First-principles data

orthorhombic CuKSe3U [No. 63]; r2SCAN+rVV10; quadrupole coupling size (Cu): 2.19 MHz; highest NQR line (Cu): 1.26 MHz
tetragonal Al2Sc2Y [No. 127]; r2SCAN meta-GGA; width of hyperbolic range: 0.00 eV; mean interband ε2 from 800 to 2500 nm: 37
tetragonal AuCoLa2N [No. 123]; r2SCAN meta-GGA; reflectance (450 nm): 45 %; reflectance (550 nm): 53 %; reflectance (633 nm): 53 %; reflectance (650 nm): 53 %
hexagonal Ni2Rh3Sr [No. 191]; r2SCAN meta-GGA; resistivity times mean free path along worst axis: 10.0 ×10⁻¹⁶ Ω m²